Calculated properties

## alpha-Al2O3 in R-3c, Ca on Al's site, charge +2, spin 3/2, about C3 symmetry, nucleus: O with 4 Al at 1.88 to 2.13 Å and 1 O at 2.14 Å, with the most spin, mean of 3 alike
PBEsol on HSE06 geometries results
remark: the ground state is unsure
isotropic ¹⁷O hyperfine coupling a: -11.3 MHz
axial ¹⁷O hyperfine coupling b (A∥ = a + 2b): -19.9 MHz
quadrupole coupling eQVzz/h of ¹⁷O: -5.86 MHz
net spin on the atom (in its Voronoi cell): 0.373 electrons

## baddeleyite-type hafnium(IV) oxide, osmium atom occupying a hafnium lattice site, charge +2, spin 1, about C1 symmetry, nucleus: O with 1 Os at 1.88 Å and 2 Hf at 2.22 to 2.26 Å, 1.88 Å from the atom with the most spin
DFT-HSE06 results
isotropic ¹⁷O hyperfine coupling a: -8.20 MHz
axial ¹⁷O hyperfine coupling b (A∥ = a + 2b): -8.71 MHz
quadrupole coupling eQVzz/h of ¹⁷O: -5.46 MHz
field-gradient asymmetry η: 0.35
net spin on the atom (in its Voronoi cell): 0.146 electrons
net s spin on the atom (in its PAW sphere): 0.003 electrons

## ordered Hf0.5Zr0.5O2 in Pc, vacancy–aluminum complex (V_O–Al_Zr), polar orthorhombic phase, Hf and Zr in alternate (001) planes, charge 0, spin 1/2, on the O site with 2 Hf and 2 Zr at a mean 2.19 Å, about C1 symmetry, nucleus: O with 2 Hf at 2.06 to 2.07 Å and 1 Zr at 2.17 Å, 5.12 Å from the atom with the most spin
PBEsol on HSE06 geometries results
isotropic ¹⁷O hyperfine coupling a: -7.65 MHz
axial ¹⁷O hyperfine coupling b (A∥ = a + 2b): -2.00 MHz
quadrupole coupling eQVzz/h of ¹⁷O: 1.71 MHz
net spin on the atom (in its Voronoi cell): 0.014 electrons

## beta-gallium sesquioxide, niobium atom occupying a gallium lattice site, charge +1, spin 1/2, on the Ga site with 6 O at a mean 2.00 Å, about Cs symmetry, nucleus: O with 3 Ga at 1.88 to 2.08 Å and 1 Nb at 2.14 Å, 2.14 Å from the atom with the most spin, mean of 2 alike
PBEsol on HSE06 geometries results
isotropic ¹⁷O hyperfine coupling a: -4.03 MHz
axial ¹⁷O hyperfine coupling b (A∥ = a + 2b): -2.12 MHz
quadrupole coupling eQVzz/h of ¹⁷O: -2.48 MHz
net spin on the atom (in its Voronoi cell): 0.033 electrons